compound	space group	system	theory	result
Ge1 Hf1 Mg2 Se6	R3	-	PET-OMAD-S (machine-learned potential)	G_Hill 22.72 GPa; Young's modulus E in the Hill approximation 60.61 GPa; C11 98.05 GPa; C12 50.15 GPa; C13 42.17 GPa; C33 84.38 GPa
Ga3B2As5	Imm2	-	r²SCAN	average volume per atom 19 Å^3/atom
Mn1 Pt1	P4/mmm	-	LDA+SOC	net magnetization 0.0 μ_B/atom
S4 Se6 Sn4 Ti1	P3m1	+2.25% equibiaxial strain in (0001)	rVV10	strain energy per atom 8.577 meV/atom; half-trace of the in-plane stress tensor (compression negative) 2.362 GPa